Task: estimate the r2SCAN ΔSCF on r2SCAN+rVV10 geometries result for an O atom (in Cl4HOSi2; bonded to H and Si; donating an H bond to O) of the adsorbed product of the step O-Si(SiCl3)Cl2* + H2O → O-Si(SiCl3)Cl(OH)* + HCl (earlier: Si2Cl6 binds at O-H and loses Cl as HCl; SiCl3 = trichlorosilyl) on amorphous SiO2 with 4.1 OH per nm² (coverage 0.69 per nm²) (remark: its lab check passed, but had no case like this; one small patch, and a learned potential made the glass; the surface is metastable, as it has a lower form; the product may have lower forms).
Answer: O 1s core-level binding energy (CLBE, from the surface's pre-adsorption vacuum level, aligned to one measured peak) 538.13 eV, ΔE<sub>B</sub>(O 1s) relative to the substrate line -0.08 eV, ΔBE_initial(O 1s) vs. substrate peak -0.29 eV and ΔBE_final(O 1s) vs. substrate peak 0.21 eV